DFT results

At the mBJ level, a neutral vanadium-on-Hf antisite defect in Hf1 O4 V1 (Pmn21) (24 atoms/cell) shows a net spin moment of the cell of 5 μB and a largest spin moment on one atom of 1.633 μB. According to GGA-PBEsol, Hf1 N1 Ti1(1 0 0) surface (Cmmm) (thickness t = 3.5 Å) has a density of states within about 0.2 eV of the Fermi level of 0.772 states/eV per atom. According to GGA-PBEsol, Al1 Co2 Fe1 (Fm-3m) has a volume of 11.2 Å³ per atom. According to GGA-PBE, a neutral Al vacancy (next to 8 Al, 3 Nb and 1 Ti) in Al6 Nb1 Ti1 (C2/m) (24 atoms/cell) has a density of states within about 0.4 eV of the Fermi level of 0.505 states/eV per atom. At the PBE+D3(BJ) level, a sheet of Mo1 Nb2 S8 W1 (Cm) (layer number N = 1) shows a mean distance to the nearest neighbour of 2.422 Å, a height between the outermost atoms of 3.145 Å, a lattice constant a of 3.244 Å and a lattice constant b of 11.26 Å. At the r²SCAN level, Ba2PtAuAs2 (P-6m2) shows a density of states within about 0.2 eV of the Fermi level of 0.299 states/eV per atom. According to GGA-PBEsol, Ag2 Na2 Se1 Te1 (P4mm) has a lattice constant a of 4.344 Å, a lattice constant c of 7.310 Å, a density of 5.636 g/cm³, a mean distance to the nearest neighbour of 2.882 Å and a mean distance from Se to its 9 nearest neighbours of 2.954 Å. At the GGA-PBEsol level, a substitutional Br impurity at the S site in Pb1 S2 (I4/mcm) (substitution level 1/16) (remark: doubtful) shows a substitution energy of 0.20 eV.